Computed values

At the r2SCAN+U level, CsCuMgF6 [Cm] shows a largest atomic moment of 1.23 μB, a magnetisation of 0.00 T and a lead of parallel spins over the best other order of -46 meV per magnetic atom.

At the r2SCAN level, EuTa2S6 [I4/mmm] (remark: the magnetic order is undecided) shows a net moment of 0.74 μB per atom.

According to r2SCAN, Si3B4 [C2/m] has a volume of 12.6 Å³ per atom.

According to r2SCAN+U fit to orders, Monte Carlo, rock salt CoO [Fm-3m] has a Néel temperature by the fit to orders of 283 K. In experiments on CoO (Fm-3m), the Néel temperature is 291 K (cubic).

According to r2SCAN, the (111) face of NiPd2Zn [P4/mmm] has a surface energy of 1.55 J/m².

According to r2SCAN, Ti5AlSb2 [I4/mcm] has a density of 5.95 g/cm³, an energy above competing phases of -33 meV/atom, a cohesive energy of 4.58 eV/atom and a states at Fermi level of 0.69 per eV per atom.

According to r2SCAN, VCr3B8 [R-3m] has a volume of 7.9 Å³ per atom.

At the r2SCAN level, Th11Os14Ta4B2O20 [P4/mmm] shows a volume of 14.8 Å³ per atom.

At the r2SCAN+rVV10 level, InTaS4 [P1] shows a largest atomic moment of 0.33 μB, a magnetisation of 0.00 T, a size of the spin polarisation at Fermi level of 0.00 % and a lead of parallel spins over the best other order of -28 meV per magnetic atom.

According to r2SCAN, Sr2NbMoO6 [P4/mcc] has an energy of formation of -2.91 eV per atom.

According to r2SCAN, Er2RhSi2 [C2/m] has a volume of 19.0 Å³ per atom.

At the r2SCAN level, BaHgGe2O6 [C2/c] shows a volume of 16.0 Å³ per atom.

At the r2SCAN level, Al5C4 [R3m] (NM calculation) shows a density of 2.89 g/cm³, a cohesive energy of 5.44 eV/atom and a states at Fermi level of 0.327 per eV per atom.

At the r2SCAN+DMFT at 600 K with a fixed double counting, paramagnetic level, CuAl2-type FeSn2 (double counting: fixed, bands: r2scan, kelvin: 600) shows a paramagnet's gap by DMFT of 0.0 eV and a paramagnet's largest lasting local moment along one axis by DMFT of 1.46 μB.

At the r2SCAN level, V12Ni3Ga4N4S [R3] shows an energy of formation of -0.78 eV per atom.

At the r2SCAN level, MnCo3Ge [R3m] shows an energy of formation of -0.13 eV per atom.